Simulation summary

HSE06 gives Zn on Hf's site in HfZrO4 (space group Pc) (an ordered alloy, in its lowest form at each charge) (remark: a doubtful state; not checked against measurements) a change in formation energy at a hydrostatic volume change of -1.5% (charge 0) of 85 meV, a change in formation energy at a hydrostatic volume change of +1.5% (charge 0) of -89 meV, a change in formation energy at -2% biaxial strain in the (001) plane (charge 0) of -16 meV, a change in formation energy at +2% biaxial strain in the (001) plane (charge 0) of -51 meV, a change in formation energy at -1% strain under uniaxial stress along [100] (charge 0) of -33 meV and a change in formation energy at +1% strain under uniaxial stress along [100] (charge 0) of 26 meV.
HSE06 gives O on C's site next to interstitial H in 4H-SiC (space group P63mc) (in its lowest form at each charge) (remark: not checked against measurements) a change in formation energy at a hydrostatic volume change of -1.5% (charge -1, Fermi level at the valence band top) of 102 meV, a change in formation energy at a hydrostatic volume change of +1.5% (charge -1, Fermi level at the valence band top) of -107 meV, a change in formation energy at -2% biaxial strain in the (001) plane (charge -1, Fermi level at the valence band top) of -186 meV, a change in formation energy at +2% biaxial strain in the (001) plane (charge -1, Fermi level at the valence band top) of -145 meV, a change in formation energy at -1% strain under uniaxial stress along [100] in the most favourable orientation (charge -1, Fermi level at the valence band top) of -167 meV and a change in formation energy at +1% strain under uniaxial stress along [100] in the most favourable orientation (charge -1, Fermi level at the valence band top) of -82 meV.
HSE06 predicts that an O substitutional on N adjacent to a B substitutional on Al (ON–BAl) in aluminium nitride (AlN) (in its lowest form at each charge) (remark: not checked against measurements) has a change in formation energy at a hydrostatic volume change of -1.5% (charge 0) of -115 meV, a change in formation energy at a hydrostatic volume change of +1.5% (charge 0) of 108 meV, a change in formation energy at -2% biaxial strain in the (001) plane (charge 0) of -221 meV, a change in formation energy at +2% biaxial strain in the (001) plane (charge 0) of 151 meV, a change in formation energy at -1% strain under uniaxial stress along [100] in the most favourable orientation (charge 0) of -116 meV and a change in formation energy at +1% strain under uniaxial stress along [100] in the most favourable orientation (charge 0) of -11 meV.
HSE06 gives a vacant N site adjacent to a C substitutional on Si (VN–CSi) in beta-trisilicon tetranitride (in its lowest form at each charge) (remark: not checked against measurements) a change in formation energy at a hydrostatic volume change of -1.5% (charge +1, Fermi level at the valence band top) of -258 meV, a change in formation energy at a hydrostatic volume change of +1.5% (charge +1, Fermi level at the valence band top) of 234 meV, a change in formation energy at -2% biaxial strain in the (001) plane (charge +1, Fermi level at the valence band top) of -395 meV, a change in formation energy at +2% biaxial strain in the (001) plane (charge +1, Fermi level at the valence band top) of 201 meV, a change in formation energy at -1% strain under uniaxial stress along [100] in the most favourable orientation (charge +1, Fermi level at the valence band top) of -184 meV and a change in formation energy at +1% strain under uniaxial stress along [100] in the most favourable orientation (charge +1, Fermi level at the valence band top) of -51 meV.
HSE06 gives F on O's site next to a vacancy of O in monoclinic HfO2 (space group P21/c) (in its lowest form at each charge) (remark: not checked against measurements) a change in formation energy at a hydrostatic volume change of -1.5% (charge +1, Fermi level at the valence band top) of -30 meV, a change in formation energy at a hydrostatic volume change of +1.5% (charge +1, Fermi level at the valence band top) of 4 meV, a change in formation energy at -2% biaxial strain in the (001) plane (charge +1, Fermi level at the valence band top) of -125 meV, a change in formation energy at +2% biaxial strain in the (001) plane (charge +1, Fermi level at the valence band top) of -10 meV, a change in formation energy at -1% strain under uniaxial stress along [100] (charge +1, Fermi level at the valence band top) of -33 meV and a change in formation energy at +1% strain under uniaxial stress along [100] (charge +1, Fermi level at the valence band top) of 24 meV.
HSE06 gives S on Si's site in diamond cubic Si (space group Fd-3m) (in its lowest form at each charge) a change in formation energy at a hydrostatic volume change of -1.5% (charge +1, Fermi level at the valence band top) of -4 meV, a change in formation energy at a hydrostatic volume change of +1.5% (charge +1, Fermi level at the valence band top) of 0 meV, a change in formation energy at -2% biaxial strain in the (001) plane (charge +1, Fermi level at the valence band top) of 54 meV, a change in formation energy at +2% biaxial strain in the (001) plane (charge +1, Fermi level at the valence band top) of 137 meV, a change in formation energy at -1% strain under uniaxial stress along [110] (charge +1, Fermi level at the valence band top) of 64 meV and a change in formation energy at +1% strain under uniaxial stress along [110] (charge +1, Fermi level at the valence band top) of 28 meV.
HSE06 predicts that a Te substitutional on O (TeO) in alpha-quartz silicon(IV) oxide (space group P3221, trigonal) (in its lowest form at each charge) (remark: not checked against measurements) has a change in formation energy at a hydrostatic volume change of -1.5% (charge 0) of 160 meV, a change in formation energy at a hydrostatic volume change of +1.5% (charge 0) of -152 meV, a change in formation energy at -2% biaxial strain in the (001) plane (charge 0) of 423 meV, a change in formation energy at +2% biaxial strain in the (001) plane (charge 0) of -374 meV, a change in formation energy at -1% strain under uniaxial stress along [100] in the most favourable orientation (charge 0) of 70 meV and a change in formation energy at +1% strain under uniaxial stress along [100] in the most favourable orientation (charge 0) of -140 meV.
HSE06 predicts that Ca on Al's site in α-Al2O3 (space group R-3c) (in its lowest form at each charge) (remark: the supercell may bias an open shell's anisotropy; not checked against measurements) has a change in formation energy at a hydrostatic volume change of -1.5% (charge +1, Fermi level at the valence band top) of 329 meV, a change in formation energy at a hydrostatic volume change of +1.5% (charge +1, Fermi level at the valence band top) of -327 meV, a change in formation energy at -2% biaxial strain in the (001) plane (charge +1, Fermi level at the valence band top) of 720 meV, a change in formation energy at +2% biaxial strain in the (001) plane (charge +1, Fermi level at the valence band top) of -516 meV, a change in formation energy at -1% strain under uniaxial stress along [100] in the most favourable orientation (charge +1, Fermi level at the valence band top) of 91 meV and a change in formation energy at +1% strain under uniaxial stress along [100] in the most favourable orientation (charge +1, Fermi level at the valence band top) of -111 meV.